Calculated properties

Compound  Space group  System  Theory  Result
Sr₄Sn₃Si  Pmm2, orthorhombic  -  r²SCAN  longest center-to-vertex distance in the Si coordination polyhedron 2.781 Å
Co2SiGe  Cm  -0.8% uniaxial strain along [001]  r²SCAN  longest center-to-vertex distance in the Si coordination polyhedron 2.838 Å; average lateral strain 0.250 %